RuIr3 [P4/mmm], (110) surface, 3.8 Å film by LDA (remark: doubtful: it includes the strain energy of another functional's geometry) => surface formation energy 3.96 J/m^2
Na<sub>2</sub>CrO<sub>4</sub> (100) [I-42m], 13.8 Å film by PET-OMat-S (machine-learned potential) => surface formation energy 0.28 J/m^2
Pt5Ni4Cu [P4/mmm], (110) surface, 5.7 Å film by EAM (force field) => surface formation energy 2.47 J/m^2
Ru2Co2CuAl5 [P4/mmm], (110) surface, 6.3 Å film by PBEsol => surface formation energy 2.17 J/m^2
BaRh<sub>2</sub>Sb (10-10) [R-3m], 6.5 Å film by PBEsol => surface formation energy 1.31 J/m^2
Pd<sub>2</sub>CuIn (100) [I4/mmm], 4.1 Å film by HSE06 (remark: doubtful: it includes the strain energy of another functional's geometry) => surface formation energy 1.33 J/m^2
Mn3Ni2 [P4/mmm], (110) surface, 7.8 Å film by AM05 (remark: doubtful: it includes the strain energy of another functional's geometry) => surface formation energy 2.18 J/m^2
Cu<sub>2</sub>SiTe<sub>3</sub> (010) [Cc], 18.7 Å film by HISS (remark: doubtful: it includes the strain energy of another functional's geometry) => surface formation energy 0.58 J/m^2
MgAu<sub>2</sub>Bi (110) [P4/mmm], 4.8 Å film by PBEsol => surface formation energy 0.68 J/m^2
In<sub>3</sub>AsSSe<sub>2</sub> (100) [Pmn2<sub>1</sub>], 8.2 Å film by r²SCAN => surface formation energy 0.37 J/m^2
Ba<sub>3</sub>Pb<sub>5</sub> (100) [Cmcm], 11.1 Å film by HSE06 (remark: doubtful: it includes the strain energy of another functional's geometry) => surface formation energy 0.47 J/m^2
Sn<sub>5</sub>Se<sub>5</sub>S (100) [C2/m], 12.2 Å film by PET-OMAD-S (machine-learned potential) => surface formation energy 0.53 J/m^2
Co<sub>3</sub>Al<sub>2</sub>Si (110) [P4/mmm], 7.9 Å film by HISS (remark: doubtful: it includes the strain energy of another functional's geometry) => surface formation energy 1.83 J/m^2
CaBi (10-10) [P6<sub>3</sub>/mmc], 12.6 Å film by MACE-MPA-0 (machine-learned potential) => surface formation energy 0.49 J/m^2
BaAu3Si [R3m], (11-20) surface, 13.5 Å film by PET-OMAD-S (machine-learned potential) (remark: doubtful: the cells may differ in a second way, such as a distortion that only some of them made, so their differences needn't come from the stated change) => surface formation energy 0.75 J/m^2
RbAuTe (11-20) [P6<sub>3</sub>/mmc], 4.7 Å film by HSE12s (remark: doubtful: it includes the strain energy of another functional's geometry) => surface formation energy 0.14 J/m^2